Computed values

Within r²SCAN ΔSCF on r²SCAN+rVV10 geometries, a surface Ru atom (bonded to O and 9 Ru, and to Si of the adsorbate; 1.2 Å below the adsorbate-free surface's top heavy atom) beside intact adsorbed Si2Cl6 on Ru(0001)-(2×2) with 0.25 ML of O in hcp sites (coverage 0.99 per nm²) (remark: its lab check passed, but had no case like this; at best metastable, as a reacted form is lower) is found to have a BE(Ru 3d5/2) relative to the Fermi edge with single-line experimental calibration of 279.83 eV, a ruthenium 3d5/2 core-electron binding energy shift (ΔCEBE) from the same level in the substrate of -0.16 eV, a Ru 3d5/2 core-level shift excluding final-state screening, relative to the same line of the substrate of -0.19 eV and a final-state (screening) contribution to the Ru 3d5/2 binding energy shift from the substrate line of 0.03 eV.